DFT results

HSE run on luzonite Ga3AlAs4, interstitial Ti atom, alloy with ordered site occupancies finished: nearest-neighbour Ti–Ga distance, charge state +2 = 2.67 Å, nearest-neighbour Ti–Ga distance, charge state +1 = 2.62 Å